r2SCAN+rVV10 run on H-terminated Si(111) with one H per top-layer Si atom, etch step (*Si)2SiCl2 → the surface without it + SiCl2(g) (SiCl2 leaving; once the site has reacted with 1 HCl), 1.15 nm² cell (remark: this method missed its lab check on desorption) finished: reaction energy (to the separated products) = 3.17 eV, desorption energy of the gaseous product = 0.49 eV
r2SCAN run on zinc-blende InAs [F-43m], Ca_In, charge -1 finished: distance from Ca to As (the 4 nearest As) = 2.80 Å